DFT results

GaThO [R-3m] by PBEsol (remark: the magnetic order is undecided) => max. atomic moment 0.05 μB, μ_0M 0.05 T, abs(P(E_F)) 45 %
Mg3Co2Sc2O8 [C2/m] by HSE06 => magnetization M 0.00 μ_B/atom
Sr7PtSn8O24 [P4mm] by r2SCAN => formation energy from the elements -2.28 eV atom⁻¹
ordered Mg0.5Cd0.25Zn0.25S [I-42m] by r2SCAN => theoretical density 3.29 g/cm3, E_compound − E_competing phases 20 meV/atom, crystal binding energy relative to isolated atoms 3.48 eV atom⁻¹
TiNb3S6 [Pm] by r2SCAN+rVV10 => modulus of rigidity 51 GPa, E 129 GPa
ZnGaAl2SiN5 [P21], (10-2) surface by r2SCAN => γ_surf 2.00 J m⁻²
Rh4In12H [Cmmm], nonmagnetic calculation by r2SCAN+rVV10 => mean atomic volume 21.1 Å^3/atom
In16Ga15Si2P31 [Pm], nonmagnetic calculation by r2SCANh => formation energy from the elements -0.41 eV atom⁻¹
W2Re3O2N8H5 [Cm], (010) surface by r2SCAN+rVV10 => E_vac − E_F 4.51 eV
ordered Ga0.5Al0.5Te [R3m] by HSE06 => calculated direct gap E_g^dir 1.90 eV, calculated band gap with SOC 1.26 eV
CuSc5O8 [C2] by HSE06 => formation energy from the elements -3.31 eV atom⁻¹
In2Sn4Te [P-3m1] by r2SCAN => calculated band gap 0.00 eV
LiCa3YMg3SeS7 [R3m] by PBEsol => magnetization M 0.00 μ_B/atom
TmLu3Al8 [R3m] by r2SCAN => electron-phonon resistivity at 300 K 22.9 μΩ·cm
Rb2MgSe2 [Ibam] by r2SCAN+rVV10 => magnetization M 0.00 μ_B/atom
K2Li2CuGaSe4 [Ibam], (112)-oriented surface by r2SCAN => γ_surf 0.36 J m⁻²
Th3Ni13B2 [P6/mmm], (0001)-oriented surface by r2SCAN (remark: on the ThNi2 side of (0001), with the saddle 0.03 eV below the gas) => r2SCAN E_act for surface dissociation of NH3 (gas-phase initial state) 0.00 eV
Au2Al3Pb [P4/nmm], (001)-oriented surface by RPBE => O adsorption energy (RPBE) 1.10 eV
CsLuO2 [P63/mmc] by DD-r2SCANH with spin-orbit coupling => calculated band gap 5.11 eV
Y2SiPoO4 [Pbcm] by r2SCAN => K_0 116 GPa
NbPd [Pnma] by LDA => magnetization M 0.00 μ_B/atom
TlIn2AlS4 [C2/c] by HSE06 => calculated band gap 2.18 eV
Sr2PbSnTe4 [R-3m] by r2SCAN+rVV10 => theoretical density 5.94 g/cm3, E_compound − E_competing phases 44 meV/atom, crystal binding energy relative to isolated atoms 3.73 eV atom⁻¹
BaAuSi [P63/mmc] by r2SCAN => modulus of rigidity 26 GPa, E 68 GPa